Q: What does r2SCAN give for Ba4LuRe2O12 (space group R-3m, No. 166)?
A: The principal component of the electric field gradient at the lutetium site is 0.49 ×10²¹ V/m², the Lu quadrupolar asymmetry parameter η_Q is 0.00, the absolute value of eQV_zz/h at the lutetium nucleus is 41.3 MHz, the position of the highest-frequency peak in the lutetium NQR spectrum is 8.85 MHz, the principal component of the electric field gradient at the rhenium site is 2.13 ×10²¹ V/m² and the Re quadrupolar asymmetry parameter η_Q is 0.00.

Task: estimate the r²SCAN shifted to the HSE06 gap result for TlVO3 (space group Pbcm).
Answer: real part of the refractive index for E ∥ a at 589 nm 2.25, b-axis refractive index at 589 nm 2.29 and refractive index along the c axis at 589 nm 2.10